First-principles data

HfTi2Se6 [C2/m] by DFT (LDA) => computed band gap 0.0 eV
MgBe2Zn2S5 [R3m], -2% biaxial strain in the (10-10) plane by DFT-PBEsol => computed band gap 2.6 eV
BeCdZn2TeSe3 [Pm] by DFT-r2SCAN => volume 24 Å³ per atom
Ni2AuIn [P4/mmm] by SCAN+rVV10 => volume 14 Å³ per atom